Compound & Symmetry & Case & Method & Remark & Result \\
\hline
RbNa2TaSe4 & I-42m, tetragonal & Br on the Se site, 1/16 substitution & MVS & - & largest local spin magnetic moment μ_spin 0.635 μB \\
RhCo2Ni3Al6 & Amm2 & Ga substituting for Co (site 2 of 2), 1 in 4 & r2SCAN & - & substitution energy 1.40 eV \\
CuMoO4 & Cmcm & - & rev-vdW-DF2 & - & net magnetization 0.17 μB per atom \\
Cu2BeGeSe3Te & Cm & - & r2SCAN & - & a-axis length 7.846 Å; unit cell dimension b 7.732 Å; lattice parameter c 6.922 Å; volumetric mass density 5.508 g/cm3; average nearest-neighbor distance 2.346 Å; average distance between Be and its 4 nearest neighbours 2.328 Å \\
Cd5HgTe6 & R3, rhombohedral & neutral Cd vacancy (site 1 of 3), 24-atom supercell, referenced to the pure elements & PBEsol & doubtful & formation energy E_f 2.46 eV \\
AgBi2O3F(010) slab & P2_1/m, monoclinic & 3.5-Å-thick slab & HSEsol+SOC & - & electron affinity 2.51 eV \\
RuTlF6(11-20) slab & R-3m, rhombohedral & 7.7-Å-thick slab & HSE06 & - & E_surf 0.05 J/m^2 \\
Ti5In4(110) slab & I4/mmm, tetragonal & 7.1-Å-thick slab & HSE06 & - & calculated band gap Eg 0.00 eV \\